{"formula": "Cd6MgHg5S6Te6", "sg": "P31m", "xc": "HSE06", "remark": "doubtful: it includes the strain energy of another functional's geometry", "alloy formation enthalpy from the P3m1 parent compounds CdHgSTe and CdMgSTe [meV/atom]": 16.22}